- SrSi4O9 [P-6c2]: r2SCAN E_form -3.07 eV/atom
- WC-type NbN [P-6m2]: PBEsol E_form -1.33 eV/atom [experiment: NbN (phase not stated): formation enthalpy = -236.4 kJ/mol (298.15 K)]
- CrBe7Sn8Sb16 [I-4]: r2SCAN E_form -0.01 eV/atom
- AlSiTe [R-3m]: r²SCAN+rVV10 E_form -0.29 eV/atom
- V2Mo2O11 [Pnma]: r²SCAN+U E_form -2.07 eV/atom
- Bi4Te3S3 [R3m]: r²SCAN+D4 E_form -0.35 eV/atom
- Rb4CuSi2O7 [P-1]: r2SCAN E_form -2.25 eV/atom
- CoTaTe3 [P21/m]: r²SCAN+rVV10 E_form -0.30 eV/atom
- IrNb15N16 [Fmm2]: r2SCAN E_form -1.12 eV/atom
- Ba3Mg8V(PO4)8 [P-3]: r²SCAN0 E_form -2.97 eV/atom
- GaZrSe [P4/nmm]: r²SCAN+rVV10 E_form -1.11 eV/atom
- SrCu4Ga2 [I4/mcm]: r2SCAN E_form -0.23 eV/atom
- MgBe2Te3 [Cmc21]: vdW-DF3-opt2 E_form -0.51 eV/atom
- ZrNiIr [Imma]: r2SCAN E_form -0.67 eV/atom
- Cu6Mn9O20 [P-1]: r²SCAN+U E_form -1.57 eV/atom
- Fe3AlGe [R-3m]: r2SCAN E_form -0.07 eV/atom
- ScHf3N [Pmn21]: r2SCAN E_form -0.81 eV/atom
- HoAl2Si2 [P-3m1]: r2SCAN E_form -0.41 eV/atom
- Ti3SnO8 [Immm]: r2SCAN E_form -2.92 eV/atom
- HfSiO4 (hafnium(IV) silicate) [I41/amd]: PBE0 E_form -3.32 eV/atom [experiment: formation enthalpy = -2050.6 kJ/mol (hafnon (zircon structure), 298 K, drop solution calorimetry)]
- Mn2ZnN [Cmcm]: r2SCAN E_form -0.39 eV/atom
- Ti2TaC2 [C2/c]: PBEsol E_form -0.77 eV/atom
- ordered Mg0.5Hg0.5SiAs2 [I-42m]: r²SCAN+rVV10 E_form -0.14 eV/atom
- Hf4Zr2N5 [C2/m]: r2SCAN E_form -1.78 eV/atom